First-principles data

With optB88-vdW//rev-vdW-DF2, we obtain for Al(C₂H₅)F* dissociation to AlF* + C₂H₅* on NiAl(100)-Al (remark: the same calculation in rev-vdW-DF2 missed its lab check) an activation energy from the adsorbed reactant of 0.47 eV.
Calculations on the ligand redistribution TiH₂Br₂(g) + BH₃(g) → TiH₃Br(g) + BH₂Br(g) with collision-limit rate theory on CCSD(T)//ωB97X-D3(BJ) (remark: not checked against measurements; no saddle was found, and the real rate may be far lower; the pair may be trapped as a complex) yield a log10 k∞ at 100 °C (upper limit, k∞ in cm³ molecule⁻¹ s⁻¹) of -26.9, a log10 k∞ at 200 °C (upper limit, k∞ in cm³ molecule⁻¹ s⁻¹) of -23.0, a log10 k∞ at 300 °C (upper limit, k∞ in cm³ molecule⁻¹ s⁻¹) of -20.5 and a log10 k∞ at 400 °C (upper limit, k∞ in cm³ molecule⁻¹ s⁻¹) of -18.7.
With HSE06 on r2SCAN geometries, we obtain for a Ga atom (bonded to 5 O; 3.67 Å from the defect) at an O vacancy (charge +2; the missing O was bonded to 1 In, 2 Ga and 1 Zn; nearest metals Zn at 2.2 Å, Ga at 2.3 Å, Ga at 2.3 Å, In at 2.5 Å and Ga at 3.3 Å) in amorphous mixed oxide of indium, gallium and zinc in the atomic proportions 2:3:1 (remark: such values missed their lab check; a learned potential made the glass; includes a lasting rearrangement of the glass) a ⁷¹Ga QCC (C_Q) of 13.1 MHz.
With HSE06-D3(BJ) on r2SCAN+rVV10 geometries, we obtain for ZrSSe stacked AbC CaB on a ZrSe₂ layer, its Se side down and S side up (Se-Zr-S) (anion positions in capital letters, lowest plane first, strained to remove the lattice mismatch) (remark: not checked against measurements) a change in electrostatic potential from the bottom vacuum to the top vacuum of 86.2 mV.
With ωB97M-V with measured sublimation enthalpies, we obtain for the reaction Pt(CH3)3Cp(g) + 2 CH3CH2OH(g) → Pt(s) + CpH(g) + 2 CH3CHO(g) + 3 CH4(g) (remark: this method missed its lab check) a change in enthalpy on reaction, ΔH, at 298 K of -2.26 eV.
With DFT (PBEsol), we obtain for polar orthorhombic (Pca21) Hf0.5Zr0.5O2 with Si on 3.12% of the cation sites and Ce on 3.12% of the cation sites (stress-free, one quasi-random Hf15Zr15SiCeO64 cell, single domain, axis 1 the long one and 3 along the polarization as counted from fluorite) (remark: not checked against measurements) a piezoelectric strain constant d33 of -2.0 pm/V, a piezoelectric strain constant d31 of -2.2 pm/V, a piezoelectric strain constant d32 of -2.6 pm/V, a piezoelectric strain constant d15 of -1.7 pm/V, a piezoelectric strain constant d24 of 9.7 pm/V and an effective piezoelectric coefficient d33,f of a clamped film along c of -3.64 pm/V.
Calculations on rock salt-type AlN:Li,P (4.17% Li, 4.17% P, relative to all cations) (zero stress, one Al₄₄Li₂P₂N₄₈ special quasirandom structure (SQS)) with DFT (PBEsol) (remark: not checked against measurements) yield a unit-cell dimension a of 4.042 Å.
Calculations on interstitial C near the nitrided SiO₂/4H-SiC(11-20) interface (2.3 Å into the 4H-SiC from interface 2, bonded to 1 C + 1 N + 1 Si at charge +2, bonded to 4 Si at charge -1) with hybrid DFT (HSE06) (remark: one site in one model; the defect moves or rebonds away from this site; this method missed its lab check) yield a (+1/0) charge transition level above the VBM of 4H-SiC of 1.09 eV, an ε(+1/0) relative to the conduction band minimum of 4H-SiC, measured downward of 2.04 eV, an E(+1/0) − EV, with EV of amorphous SiO₂ of 3.69 eV and a (+1/0) charge transition level below the CBM of amorphous SiO₂ of 3.78 eV.
Calculations on substitutional Ru on the Al site in corundum (Al₂O₃) (charge +1, spin 1, about C1 symmetry, nucleus: Al with 6 O at 1.83 to 2.02 Å, 2.85 Å from the atom with the most spin) with PBEsol on HSE06 geometries yield a ²⁷Al nuclear quadrupole coupling constant (NQCC) of -2.63 MHz and a Voronoi spin population of the atom of 0.005 electrons.
Calculations on one impact of a neutral 35 eV Ar atom on bare amorphous InGaZnO₄ (perpendicular incidence, impact site 0.1 Å from the centre of the largest hollow among the top atoms, path missing O (1.8 Å below the top) by 1.13 Å and Zn (2.4 Å below the top) by 1.83 Å, slab temperature 0 K, depth origin at the host's highest atom, increasing downward) with r2SCAN molecular dynamics (remark: one trajectory, not a mean; a learned potential made the glass) yield a rise in potential energy 35.4 fs into the simulation of 8.40 eV, a rise in potential energy 42.7 fs into the simulation of 9.07 eV, a rise in potential energy 65.2 fs into the simulation of 19.11 eV, a rise in potential energy 83.4 fs into the simulation of 13.54 eV, a rise in potential energy 181.5 fs into the simulation of 19.06 eV and a rise in potential energy 261.7 fs into the simulation of 16.19 eV.
Calculations on Ga diffusion by exchange with a vacancy in HfN in No. 225 (occupying the Hf lattice site, associated with a missing Hf atom) with PBEsol on r2SCAN geometries (remark: not checked against measurements; activation energies built on it missed their lab check) yield an Em (3D) of 3.74 eV and a peak energy of the highest impurity–vacancy exchange step, measured from the most strongly bound impurity–vacancy pair of 1.07 eV.
With HSE06 on r2SCAN geometries, we obtain for an O atom (bonded to 2 In and 1 Ga at 1.81 to 2.13 Å) in amorphous InGaO_x (In/Ga = 3/1) (defect-free quenched configuration #6) (remark: such values missed their lab check; a learned potential made the glass) a C_Q(¹⁷O) of 5.55 MHz.
With DD-PBE0 on HSE06 geometries, we obtain for a substitutional Hg dopant in diamond-cubic Ge in No. 227 (at the measured lattice, charge -1, spin 1/2, about Cs symmetry, nucleus: Ge with 3 Ge at 2.42 to 2.43 Å and 1 Hg at 2.50 Å, 4.13 Å from the atom with the most spin) (remark: probably depends on the cell's size; sensitive to the k-mesh; rough, as it's sensitive to the k-mesh; the isotropic part lacks core polarization) an isotropic hyperfine coupling A_iso of the ⁷³Ge nucleus of 3.46 MHz and a ⁷³Ge anisotropic hf coupling A_aniso (A∥ = A_iso + 2A_aniso) of -0.31 MHz.
With r2SCAN+rVV10, we obtain for one N2 molecule in amorphous-phase Zr₂Al₂O₇ (at one cell's bottleneck, in a ring of 1 Al, 3 Zr and 4 O atoms, centred 1.84 Å from the nearest atom of the undisturbed glass, closest contact N to O 2.18 Å) (remark: not checked against measurements; a learned potential made the glass; bonds of the glass change; for the intact gas, which may also react with the glass; the gas is partly an ion, which semilocal DFT favours; the barrier is only a lower bound for its path; a lower path may be missing) an activation energy of permeability (peak of the lowest-barrier path across the glass, gas-phase reference) of 4.84 eV, an energy barrier for diffusion along the easiest path through the glass (highest point minus lowest-energy site) of 3.76 eV and a ΔZPE (permeation barrier) of 0.08 eV.
With DFT (r2SCAN), we obtain for an O atom (of a hydroxyl; neighbours Zn at 2.02 Å (which has 4 O), In at 2.31 Å (6 O), In at 2.33 Å (6 O); H at 0.968 Å; 0.97 Å from the defect) at an O vacancy holding two H (charge +2; as one H on metal and a hydroxyl; the missing O was bonded to 2 Ga and 1 Zn; nearest metals Ga at 1.8 Å, Zn at 1.9 Å, Ga at 2.8 Å, Ga at 3.2 Å and In at 3.5 Å) in amorphous mixed oxide of indium, gallium and zinc in the atomic proportions 10:1:1 (remark: such values missed their lab check; a learned potential made the glass) a C_Q(¹⁷O) of -6.65 MHz and a η (EFG) of 0.13.
With ωB97X-D3(BJ), we obtain for the transition state of the gas-phase oxidative addition Rh(Me-amd)(CO)2 + H2O → RhH(Me-amd)(OH)(CO)2 (singlet path; Me-amd: N,N'-dimethylacetamidinate) a magnitude of the imaginary vibrational frequency of 1223 cm-1 and a Hirshfeld charge of the first reactant fragment of 0.19 e.
Calculations on the aqueous conversion of [In(C3H4N2)3(H2O)3]³⁺ (octahedral, singlet, ligand bound by 3 ring N, protonated at ring N ×3) to [In(C3H4N2)3(H2O)2]³⁺ (trigonal bipyramidal, singlet, ligand bound by 3 ring N, protonated at ring N ×3) (balanced by liquid water; ligand, in any protonation state: imidazole) with r2SCAN-D4/SMD//B3LYP-D4 with no outer waters (remark: not checked against measurements) yield a change in standard Gibbs free energy at 25 °C of 21.8 kJ mol⁻¹.
Calculations on the band of the C-C stretch of C bonded to three C and Ru (mixed with the antisymmetric deformation of CH3 bonded to C; one mode per cell) at the reacting site after the step Ru(dmbd)(CO)3 → Ru(dmbd)(CO)2* + CO* (dmbd = 2,3-dimethylbutadiene) on bare molybdenum (110) substrate (in-plane cell area of 1.1 nm²) with rev-vdW-DF2 (remark: the product may have lower forms) yield an average bond length for the stretching mode of 1.440 Å.
Calculations on an ordered monolayer of the thiol C8H18S (R-SH → RS* + ½ H2, R = octyl) on adsorbate-free Nb(110) surface (surface density 3.72 molecules per nm², 2 in each cell) with BEEF-vdW on rev-vdW-DF2 geometries (remark: not checked against measurements) yield an energy change per molecule on reaction of the gas with the uncoated surface (negative if energy is released) of -2.98 eV and a work function of the unfunctionalized surface of 4.68 eV.
With binary-encounter-Bethe (BEB) theory on Hartree-Fock orbitals with an ωB97M-V threshold, we obtain for gaseous Re(OH)4 (name: tetrahydroxorhenium) (remark: not checked against measurements; its ionization threshold is unsure) an electron-impact ionisation rate coefficient for Maxwellian electrons at kT = 2 eV of 1.8e-16 m³/s.
Calculations on In-O bond breaking by HF(aq) plus H₃O⁺(aq) in In₂O₃ modeled as an InF₂(H₂O)-OIn(OH)₂(H₂O) cluster (explicit solvation by 3 extra waters, 1 molar etchant in preassociated form, bond from metal to entering group formed first) with LC-ωPBE-D3(BJ)/SMD//B3LYP-D4 (remark: this method missed its lab check; includes the metal's uptake of water; the metal may hold too few waters; forms with a further bridge, which can be much lower, were left out) yield a Gibbs free energy of the product complex relative to the separated reactants at 25 °C of -120.5 kJ mol⁻¹.
With r2SCAN+rVV10, we obtain for orthorhombic Pca2₁ Hf₀.₅Zr₀.₅O₂ (ε = -3% (biaxial), (101) film, Hf₁₆Zr₁₆O₆₄ SQS supercell, uniform P reversal, oxygen moving across the cation planes via a Pbcm structure) a mean anion shift relative to the cation sublattice of 0.650 Å and an anion effective charge Z_eff averaged over its displacement of -2.02 e.
Calculations on a Si atom (bonded to 3 H and Cl, and to N of the surface) of intact adsorbed SiH3Cl on bare TiN(100) (coverage 0.86 per nm²) with RPBE ΔSCF on r2SCAN+rVV10 geometries (remark: not checked against measurements; at best metastable, as a reacted form is lower) yield a vacuum-referenced Si 2p3/2 BE shift (adsorbate-free substrate's work function added) from the gas-phase SiH₃Cl value for Si with bonds to 3 H and Cl of -3.41 eV.
Calculations on the gas-phase dissociative electron attachment e⁻ + MoO2(OiPr) → MoO(OiPr) + O⁻ with CCSD(T)//ωB97X-D3(BJ) (remark: not checked against measurements; some of this molecule's thresholds have a large triples correction) yield a thermochemical threshold at 0 K of 5.06 eV.
With r2SCAN ΔSCF, we obtain for an O atom (bonded to 3 Al at 1.74 to 1.93 Å; 2.8 Å from the defect's centre; 3.1 Å into the amorphous Al2O3 from the electrode's outer plane) at H on O's site (1.0 Å outside the electrode's outer plane) in a stack of Mo(110)/amorphous Al₂O₃/Mo(110) with an excess of 6.2 O atoms nm⁻² (remark: atoms' shifts narrowly missed their lab check; one small model of the interface; the stack has a lower, rebuilt form; the shift's zero is unsure by a few tenths of an eV) an O 1s binding energy shift with respect to the average in defect-free amorphous Al₂O₃ at 3–5.5 Å from the metal of -0.56 eV.
Calculations on the ligand redistribution SnCl₂(g) + AlI₃(g) → SnClI(g) + AlClI₂(g) with PBE0-D3(BJ)//ωB97X-D3(BJ) (remark: not checked against measurements) yield a ΔH_rxn at 298 K of -22.9 kJ mol⁻¹.
With ωB97X-D3(BJ), we obtain for an intermediate of the gas-phase ligand exchange Ni(CH2CHCH2)Cp + SiF4 → NiCpF + SiF3CH2CHCH2 (spin singlet, original and newly formed bonds coexisting) a distance between the Si and C atoms that become bonded in the reaction of 1.90 Å and a bond order (Mayer) of the Si–C bond formed on going from reactants to products of 0.99.
With PBEsol on r2SCAN+rVV10 geometries, we obtain for the short-circuited Ni/PbZr₀.₅Ti₀.₅O₃/Ni heterostructure (tetragonal P4mm film, all layers (001)-oriented) (single domain, 17 cation planes ending in PbO, alloy in an ordered configuration, fcc Ni strained to the film's lattice) (remark: the same calculation in r2SCAN+rVV10 missed its lab check; an interface reacted; includes any change in the interface's bonding) an n-type SBH difference between polarization states (away from minus toward the electrode) of 0.17 eV.
Calculations on SiH₃N(CH₃)₂ adsorbed on CoSi₂(110) exposing both Co and Si atoms with detailed balance with unit sticking on rev-vdW-DF2 (remark: this method missed its lab check on binding energies; an adsorbed state has a lower form, perhaps behind a barrier) yield a log10 of the thermal desorption rate constant k_des in s⁻¹ at 200 °C of 9.0, a log10 of the thermal desorption rate constant k_des in s⁻¹ at 300 °C of 10.5 and a log10 of the thermal desorption rate constant k_des in s⁻¹ at 400 °C of 11.5.
Calculations on the ligand transfer Cl* + Htfac → tfac* + HCl (tfac = trifluoroacetylacetonate), which hands tfac to a top Cu atom (originally bonded to 3 Cl) on (110) facet of CuCl (surface area of 1.60 nm² per cell) with HSE06-D3(BJ)//r2SCAN+rVV10 (remark: not checked against measurements; includes a rearrangement after desorption; the whole slab distorted, so it may not be the real surface) yield an E_des(product) of -0.68 eV.
With LAK on r2SCAN geometries, we obtain for an O atom (bonded to 2 In and 1 Ga; 3.61 Å from the defect) at an O vacancy (charge +2; the missing O was bonded to 1 In and 2 Ga; nearest metals Ga at 2.2 Å, Ga at 2.3 Å, In at 2.5 Å, Ga at 2.8 Å and Ga at 3.6 Å) in amorphous In-Ga oxide (In:Ga = 1:1) (remark: such values missed their lab check; a learned potential made the glass) a C_Q(¹⁷O) of 3.68 MHz.
With r2SCAN+rVV10, we obtain for the short-circuited Fe/PbTiO₃/Fe heterostructure (tetragonal P4mm film, all layers (001)-oriented) (17 cation planes, TiO₂-terminated, bcc Fe electrodes strained to the film, abrupt single-domain model, planes numbered from the interface P points away from) (remark: not checked against measurements) a PDOS of cation plane 7 at the Fermi level of 0.032 per eV per cation, a PDOS of cation plane 8 at the Fermi level of 0.00085 per eV per cation, a PDOS of cation plane 9 at the Fermi level of 0.085 per eV per cation, a PDOS of cation plane 10 at the Fermi level of 0.0018 per eV per cation, a PDOS of cation plane 11 at the Fermi level of 0.18 per eV per cation and a PDOS of cation plane 12 at the Fermi level of 0.0032 per eV per cation.